Calculated properties

[HSE06 hybrid DFT] K₄Co₂W₂N₇ [No. 2]: calculated band gap = 1.58 eV
[r²SCAN+rVV10] CsZr₄N₅ [No. 160]: atomic volume = 14.0 Å³ per atom
[r²SCAN with spin-orbit coupling] Ag₁₅Pd₂Ir₁₅S₃₂ [No. 6]: r2SCAN spin splitting at the valence band maximum = 11 meV, CB-edge spin splitting Δc from r2SCAN = 1 meV, linear-in-k spin-splitting parameter of the conduction band edge from r²SCAN = 0.02 eV Å, Rashba character of the spin texture around the conduction band minimum in r²SCAN = 0.00 %, valence-band-edge valley splitting calculated with r²SCAN = 0.000 meV
[r²SCAN+rVV10] InHf3Se6 [P-31m]: net spin moment = 0.00 μB/atom
[r2SCAN meta-GGA] LiRuAl2 [Fm-3m], (111) surface: workfunction = 3.46 eV
[r²SCAN+U] Fe₇O₉F₃ [No. 146]: E_form = -1.84 eV/atom
[r²SCAN+rVV10, against HSE06's band edges] Sn₄SF₆ [No. 146], H interstitial: energy separation between the deepest defect level and the nearest band edge = 1.53 eV, donor level below the CBM = 1.53 eV, acceptor level position above Ev = 1.70 eV, formation energy of interstitial H⁺ with the Fermi level at the valence band maximum = -0.21 eV
[r²SCAN+rVV10] RhHg₂ [No. 123]: net spin moment = 0.00 μB/atom
[HSE06 hybrid DFT] Rb₃Ta₅O₁₄ [No. 189]: calculated band gap = 3.77 eV
[r2SCAN meta-GGA] La₂YTaO₅Se₂ [No. 63]: net spin moment = 0.00 μB/atom
[r2SCAN meta-GGA] Na₃AgY₄CdF₁₈ [No. 143]: EST(h⁺) = 1.73 eV, depth of the hole polaron level = 3.53 eV
[HSEsol] ZnBe2O3 [I-4m2]: atomic volume = 8.1 Å³ per atom
[HSE06 hybrid DFT] holmium arsenate [No. 141]: crystallographic density Dx = 6.51 g cm⁻³, E_compound − E_competing phases = -296 meV per atom
[r2SCAN meta-GGA] In₂GaAlAs₄ [No. 82]: shear modulus = 37 GPa, modulus of elasticity in tension = 93 GPa
[the RPA on formation and cohesion (on r²SCAN's orbitals)] Ba₃SnO [No. 194]: RPA cohesive energy = 3.82 eV/atom
[r2SCAN meta-GGA] Ba₃HfO₅(100) surface [No. 140]: surface energy σ = 0.52 J m⁻²
[r2SCAN meta-GGA] Ga₇BN₈ [No. 8]: shear modulus = 123 GPa, modulus of elasticity in tension = 309 GPa
[r2SCAN meta-GGA] lanthanum rhodate [No. 62]: r2SCAN high-frequency relative permittivity = 9.73
[HSE06 hybrid DFT] Ba₄MnO₆ [No. 139]: calculated minimum vertical gap between the valence and conduction bands = 1.58 eV
[r²SCAN+rVV10] LiYGeSe₄(010) surface [No. 62] (remark: perhaps lowered by a distortion): surface energy σ = 0.65 J m⁻²
[r2SCAN meta-GGA] Ba₂SrMgTa₂O₉(112̄0) surface [No. 156]: surface energy σ = 1.27 J m⁻²
[r2SCAN meta-GGA] GePBr [Pnnm]: atomic volume = 27.3 Å³ per atom
[r2SCAN meta-GGA] KMo₂O₄ [No. 15]: E_form = -2.07 eV/atom
[r2SCAN meta-GGA] Co₂NiPt₄Au₂ [No. 12]: crystallographic density Dx = 16.97 g cm⁻³, E_compound − E_competing phases = 132 meV per atom, crystal binding energy relative to isolated atoms = 4.83 eV/atom, N(EF) = 0.60 per eV per atom
[HSE06 hybrid DFT] Fe2O3 [Pnnm]: energetic preference for ferromagnetism over the lowest-lying alternative ordering = -349 meV per magnetic atom
[r2SCAN meta-GGA] Li₂₅Zr₁₂CN₂₃ [No. 8], neutral vacant N site: change in net magnetic moment per vacancy = 0.00 μ_B
[r2SCAN meta-GGA] Rb₂Bi₄O₁₁ [No. 12]: E_form = -1.08 eV/atom
[r2SCAN meta-GGA] C₄₉O(134̄1) surface [No. 160] (remark: may be polar): surface energy σ = 4.00 J m⁻²
[r²SCAN+rVV10] Cs₃K₃Ba₄Ta₂O₁₂(103) surface [No. 22]: χ (semilocal DFT) = -0.06 eV, ionisation potential from a semi-local functional = 2.55 eV
[r2SCAN meta-GGA] Ba2ScZr2N3 [P4/nmm]: shear modulus = 27 GPa, modulus of elasticity in tension = 67 GPa
[r2SCAN meta-GGA] Ga7GeTcSi7O28 [P1] (remark: the magnetic order is undecided): highest magnetic moment on any atom = 2.18 μ_B, saturation magnetization = 0.09 T, energetic preference for ferromagnetism over the lowest-lying alternative ordering = 0.0 meV per magnetic atom
[r2SCAN meta-GGA] Ca₄Bi₂O₉ [No. 165]: E_form = -2.25 eV/atom